Computed values

We ran r²SCAN+rVV10 on scandium sesquioxide [R3m, no. 160] and found that its ΔEf is -3.78 eV per atom. Measurements on Sc2O3 (Ia-3) find a formation enthalpy of -1909.9 kJ/mol (298 K).
We ran GGA-PBEsol on PdNi3Sn4 [Pm] (+3% biaxial strain in the (100) plane) (remark: doubtful) and found that its energy relative to the unstrained structure is 5.340 meV/atom.